First-principles data

Within rev-vdW-DF2, the band of the antisymmetric deformation of CH3 bonded to Si (2 modes per cell) at the reacting site after the step SiH3CH3(g) → SiH2CH3* + H* (at the two atoms of one dimer (bare Ge and bare Ge)) on Si(001)-2×1 with adsorbed H on all spectator sites (in-plane cell area of 2.4 nm²) (remark: not checked against measurements; the product may have lower forms) is found to have a per-cell infrared absorption intensity for light polarized normal to the surface of 6.0 km/mol.
The band of the Si-O stretch of OH bonded to Si (mixed with the motion of the slab's own bonds; the higher in wavenumber of 2 such; one mode per cell) at the reacting site after the step O-SiH3* + H2O → O-SiH2(OH)* + H2 (earlier: SiH3(NiPr2) binds at O-H and loses NiPr2 as HNiPr2) on alpha-cristobalite SiO2 (101) surface carrying 4.9 × 10¹⁴ single silanols/cm² (in-plane cell area of 1.6 nm²) was studied in r²SCAN+rVV10 (remark: not checked against measurements; the product may have lower forms), where its per-cell infrared absorption intensity for light polarized normal to the surface equals 130 km/mol.
Within PBEsol, the band of the bend of CH bonded to two C and Hf (the 2nd highest in wavenumber of 5 such; 3 modes per cell) at the reacting site after the step N-H* + Hf(MeCp)2Me(OMe) → N-Hf(MeCp)2(OMe)* + CH4 on β-Si3N4(0001) with surface densities of 6.0 nm⁻² for NH2 and 6.0 nm⁻² for NH (in-plane cell area of 1.5 nm²) (remark: not checked against measurements; the product may have lower forms; rough, from few k-points) is found to have an integrated IR absorption intensity per cell, summed over both in-plane polarisations of 9.2 km/mol.
The band of the bend of GeH bonded to three Ge (2 modes per cell) at the reacting site before the step SiH4(g) → SiH3* + H* (at two bonded surface atoms (bare Ge and bare Ge)) on otherwise H-covered Ge(110) (1.4 nm² cell) was studied in rev-vdW-DF2 (remark: not checked against measurements), where its per-cell infrared absorption intensity for light polarized normal to the surface equals 1.7 km/mol.
Within r²SCAN+rVV10, the band of the O-H stretch of hydrogen-bonded OH bonded to two Hf (2 modes per cell) at the reacting site before the step O-H* + HfBr4 → O-HfBr3* + HBr on hydroxylated monoclinic HfO2(-111), with 2.3 terminal OH and 2.3 bridging OH per nm² (1.3 nm² cell) (remark: not checked against measurements) is found to have a per-cell infrared absorption intensity for light polarized normal to the surface of 75 km/mol.
Within rev-vdW-DF2, the band of the scissor of NH2 bonded to two Ru (one mode per cell) at the reacting site after the step NH3 → NH2* + H* (NH3 dissociates at a bond to H) on Ru(0001) (clean) (in-plane cell area of 1.0 nm²) (remark: not checked against measurements; the product may have lower forms) is found to have a per-cell infrared absorption intensity for light polarized normal to the surface of 29 km/mol.